compound & symmetry & theory & volume [Å^3/atom] \\
\hline
TaMoRh6 & P-6m2 & DFT (PBEsol) & 14.0 \\